{"compound": "isolated neutral La–Tl atom pair", "system": "lowest-energy state found, separate α and β spatial orbitals", "method": "scalar-relativistic r2SCAN", "difference between the numbers of majority- and minority-spin electrons at 1.6 Å": 0.00, "difference between the numbers of majority- and minority-spin electrons at 1.8 Å": 0.00, "difference between the numbers of majority- and minority-spin electrons at 2 Å": 0.00, "difference between the numbers of majority- and minority-spin electrons at 2.2 Å": 0.00, "difference between the numbers of majority- and minority-spin electrons at 2.4 Å": 2, "difference between the numbers of majority- and minority-spin electrons at 2.6 Å": 4}
{"compound": "an isolated pair of neutral Fe and Tl atoms", "system": "lowest electronic state found, spin-unrestricted", "method": "scalar-relativistic LDA", "remark": "unlike r2SCAN's", "difference between the numbers of majority- and minority-spin electrons at 1 Å": 1, "difference between the numbers of majority- and minority-spin electrons at 1.2 Å": 3, "difference between the numbers of majority- and minority-spin electrons at 1.6 Å": 1}
{"compound": "isolated neutral Sr–I atom pair", "system": "lowest-energy state found, separate α and β spatial orbitals", "method": "scalar-relativistic r2SCAN", "remark": "spin-contaminated, so the true ground state's may differ", "difference between the numbers of majority- and minority-spin electrons at 1.5 Å": 1}
{"compound": "isolated neutral Be–Pb atom pair", "system": "lowest-energy state found, separate α and β spatial orbitals", "method": "scalar-relativistic r2SCAN", "difference between the numbers of majority- and minority-spin electrons at 0.15 Å": 0.00, "difference between the numbers of majority- and minority-spin electrons at 0.2 Å": 0.00, "difference between the numbers of majority- and minority-spin electrons at 0.25 Å": 0.00, "difference between the numbers of majority- and minority-spin electrons at 0.3 Å": 0.00, "difference between the numbers of majority- and minority-spin electrons at 0.35 Å": 0.00, "difference between the numbers of majority- and minority-spin electrons at 0.4 Å": 0.00}
{"compound": "isolated neutral Al–Pd atom pair", "system": "lowest-energy state found, separate α and β spatial orbitals", "method": "scalar-relativistic r2SCAN", "difference between the numbers of majority- and minority-spin electrons at 0.5 Å": 3, "difference between the numbers of majority- and minority-spin electrons at 0.6 Å": 1, "difference between the numbers of majority- and minority-spin electrons at 0.7 Å": 3, "difference between the numbers of majority- and minority-spin electrons at 0.8 Å": 3, "difference between the numbers of majority- and minority-spin electrons at 0.9 Å": 3, "difference between the numbers of majority- and minority-spin electrons at 1 Å": 1}
{"compound": "an isolated pair of neutral H and Ta atoms", "system": "lowest electronic state found, spin-unrestricted", "method": "scalar-relativistic CCSD(T)", "remark": "unlike r2SCAN's", "difference between the numbers of majority- and minority-spin electrons at 0.5 Å": 2, "difference between the numbers of majority- and minority-spin electrons at 0.9 Å": 2, "difference between the numbers of majority- and minority-spin electrons at 1 Å": 2, "difference between the numbers of majority- and minority-spin electrons at 1.1 Å": 2, "difference between the numbers of majority- and minority-spin electrons at 1.2 Å": 2, "difference between the numbers of majority- and minority-spin electrons at 1.3 Å": 2}
{"compound": "isolated neutral Cu–Sr atom pair", "system": "lowest-energy state found, separate α and β spatial orbitals", "method": "scalar-relativistic r2SCAN", "difference between the numbers of majority- and minority-spin electrons at 1.2 Å": 1, "difference between the numbers of majority- and minority-spin electrons at 1.3 Å": 1, "difference between the numbers of majority- and minority-spin electrons at 1.4 Å": 1, "difference between the numbers of majority- and minority-spin electrons at 1.5 Å": 1, "difference between the numbers of majority- and minority-spin electrons at 1.6 Å": 1, "difference between the numbers of majority- and minority-spin electrons at 1.8 Å": 1}
{"compound": "isolated neutral Co–Pb atom pair", "system": "lowest-energy state found, separate α and β spatial orbitals", "method": "scalar-relativistic r2SCAN", "difference between the numbers of majority- and minority-spin electrons at 0.35 Å": 3, "difference between the numbers of majority- and minority-spin electrons at 0.4 Å": 3, "difference between the numbers of majority- and minority-spin electrons at 0.45 Å": 1, "difference between the numbers of majority- and minority-spin electrons at 0.5 Å": 1, "difference between the numbers of majority- and minority-spin electrons at 0.6 Å": 1, "difference between the numbers of majority- and minority-spin electrons at 0.7 Å": 1}
{"compound": "isolated neutral Si–Mo atom pair", "system": "lowest-energy state found, separate α and β spatial orbitals", "method": "scalar-relativistic ωB97M-V", "remark": "unlike r2SCAN's", "difference between the numbers of majority- and minority-spin electrons at 1.4 Å": 2, "difference between the numbers of majority- and minority-spin electrons at 1.5 Å": 2, "difference between the numbers of majority- and minority-spin electrons at 1.6 Å": 2, "difference between the numbers of majority- and minority-spin electrons at 1.8 Å": 2, "difference between the numbers of majority- and minority-spin electrons at 2 Å": 2, "difference between the numbers of majority- and minority-spin electrons at 2.2 Å": 2}
{"compound": "isolated neutral Mn–Rb atom pair", "system": "lowest-energy state found, separate α and β spatial orbitals", "method": "scalar-relativistic Hartree-Fock", "remark": "unlike r2SCAN's", "difference between the numbers of majority- and minority-spin electrons at 2 Å": 6, "difference between the numbers of majority- and minority-spin electrons at 2.2 Å": 6, "difference between the numbers of majority- and minority-spin electrons at 2.4 Å": 6, "difference between the numbers of majority- and minority-spin electrons at 2.6 Å": 6, "difference between the numbers of majority- and minority-spin electrons at 2.8 Å": 6, "difference between the numbers of majority- and minority-spin electrons at 3 Å": 6}
{"compound": "isolated neutral Sn–Te atom pair", "system": "lowest-energy state found, separate α and β spatial orbitals", "method": "scalar-relativistic r2SCAN", "difference between the numbers of majority- and minority-spin electrons at 0.9 Å": 0.00, "difference between the numbers of majority- and minority-spin electrons at 1 Å": 0.00, "difference between the numbers of majority- and minority-spin electrons at 1.1 Å": 0.00, "difference between the numbers of majority- and minority-spin electrons at 1.2 Å": 0.00, "difference between the numbers of majority- and minority-spin electrons at 1.3 Å": 0.00, "difference between the numbers of majority- and minority-spin electrons at 1.4 Å": 0.00}
{"compound": "isolated neutral Mo–W atom pair", "system": "lowest-energy state found, separate α and β spatial orbitals", "method": "scalar-relativistic Hartree-Fock", "remark": "unlike r2SCAN's", "difference between the numbers of majority- and minority-spin electrons at 0.4 Å": 4}
{"compound": "an isolated pair of neutral As and Ag atoms", "system": "lowest electronic state found, spin-unrestricted", "method": "scalar-relativistic r2SCAN", "remark": "spin-contaminated, so the true ground state's may differ", "difference between the numbers of majority- and minority-spin electrons at 0.3 Å": 0.00}
{"compound": "isolated neutral Cr–La atom pair", "system": "lowest-energy state found, separate α and β spatial orbitals", "method": "scalar-relativistic r2SCAN", "difference between the numbers of majority- and minority-spin electrons at 0.8 Å": 1, "difference between the numbers of majority- and minority-spin electrons at 0.9 Å": 1, "difference between the numbers of majority- and minority-spin electrons at 1 Å": 1, "difference between the numbers of majority- and minority-spin electrons at 1.1 Å": 1, "difference between the numbers of majority- and minority-spin electrons at 1.2 Å": 1, "difference between the numbers of majority- and minority-spin electrons at 1.3 Å": 1}
{"compound": "isolated neutral Be–Ni atom pair", "system": "lowest-energy state found, separate α and β spatial orbitals", "method": "scalar-relativistic CCSD(T)", "remark": "unlike r2SCAN's", "difference between the numbers of majority- and minority-spin electrons at 0.5 Å": 0.00, "difference between the numbers of majority- and minority-spin electrons at 0.6 Å": 0.00}
{"compound": "isolated neutral Cr–Sr atom pair", "system": "lowest-energy state found, separate α and β spatial orbitals", "method": "scalar-relativistic MP2", "remark": "unlike r2SCAN's", "difference between the numbers of majority- and minority-spin electrons at 1.2 Å": 2, "difference between the numbers of majority- and minority-spin electrons at 1.3 Å": 2, "difference between the numbers of majority- and minority-spin electrons at 1.6 Å": 2, "difference between the numbers of majority- and minority-spin electrons at 2 Å": 6, "difference between the numbers of majority- and minority-spin electrons at 2.2 Å": 6}